Calculated properties

formula & symmetry & system & method & remark & surface energy [J m⁻²] \\
\hline
AgZn$_3$ intermetallic & Pmmn, No. 59 & (0 1 0) surface plane & DFT (r2SCAN) & - & 0.88 \\
palladium cadmium silicide (Pd$_4$CdSi$_3$) & Pmn2$_1$, No. 31 & (1 0 0) surface plane & DFT (r2SCAN) & - & 1.02 \\
(1 0 0) thionyl fluoride surface & Pca2$_1$, No. 29 & - & r²SCAN+rVV10 & - & 0.09 \\
Y2Th2N3 & R-3m & (0001) surface & DFT (r2SCAN) & - & 1.13 \\
platinum hafnium oxide (Pt$_6$HfO$_8$) & Fm-3m, No. 225 & (1 1 0) surface plane & DFT (r2SCAN) & may be polar & 1.30 \\
(0 0 1) ZnCdSb$_3$As surface & P4$_1$, No. 76 & - & DFT (r2SCAN) & - & 0.31 \\
CaAl2TiN4 & R-3m & (01-12) surface & DFT (r2SCAN) & - & 1.11 \\
magnesium silver gold antimonide (Mg$_4$Ag$_3$AuSb$_4$) & I-4c2, No. 120 & (1 1 0) surface plane & r²SCAN+rVV10 & - & 0.70 \\
Th2C3 & I-43d & (411) surface & DFT (r2SCAN) & - & 1.45 \\
V$_3$W$_6$Mo$_2$ intermetallic & C2/m, No. 12 & (4 0 1) surface plane & DFT (r2SCAN) & - & 3.66 \\
barium zinc tantalum oxide (Ba$_2$ZnTaO$_6$) & Fm-3m, No. 225 & (1 1 1) surface plane & r²SCAN+rVV10 & - & 1.17 \\
palladium gold oxide (Pd$_5$Au$_2$O$_8$) & P-1, No. 2 & (0 0 1) surface plane & DFT (r2SCAN) & - & 0.95 \\
(0001) Sb$_2$TeSe$_2$ surface & R3m, No. 160 & - & r²SCAN+rVV10 & - & 0.18 \\
bismuth tantalum selenide (BiTaSe$_2$) & P-6m2, No. 187 & (0001) surface plane & r²SCAN+rVV10 & - & 0.55 \\
lithium gallium silicide (LiGa$_6$Si) & Imm2, No. 44 & (0 1 0) surface plane & r²SCAN+rVV10 & may be polar & 0.81 \\
(01-18) Mo$_4$TaTiSc$_4$C$_{10}$ surface & R-3m, No. 166 & - & DFT (r2SCAN) & - & 2.64 \\
Cu$_3$In$_7$ intermetallic & Im-3m, No. 229 & (2 1 1) surface plane & DFT (r2SCAN) & - & 0.55 \\
potassium fluoride (K$_2$F) & P-3m1, No. 164 & (0001) surface plane & DFT (r2SCAN) & - & 0.25 \\
rhodium indium phosphide (RhInP) & F-43m, No. 216 & (3 1 1) surface plane & DFT (r2SCAN) & perhaps lowered by a distortion & 0.56 \\
(1 0 0) ScGeO surface & P4/nmm, No. 129 & - & DFT (r2SCAN) & - & 1.06 \\
(1 1 0) Be$_4$SeS$_3$ surface & P-43m, No. 215 & - & r²SCAN+rVV10 & - & 0.81 \\
Ag2BeSiTe4 & I-42m & (102) surface & DFT (r2SCAN) & - & 0.26 \\
(0001) Ti$_6$Ge$_2$N$_9$ surface & P-3m1, No. 164 & - & DFT (r2SCAN) & - & 0.03 \\
potassium strontium nickel hydride (KSrNi$_2$H$_6$) & Fm-3m, No. 225 & (2 2 1) surface plane & DFT (r2SCAN) & perhaps lowered by a distortion & 0.65 \\